crystal & symmetry & case & functional & result \\
\hline
TeO3 & R-3c & (21-31) surface & DFT (r2SCAN) & specific surface energy 1.3 J/m2 \\
Ga$_{3}$Cu$_{6}$Zr$_{17}$Sc$_{2}$Si$_{25}$S$_{4}$ & Amm2 & - & DFT (r2SCAN) & formation energy per atom -0.8 eV per atom \\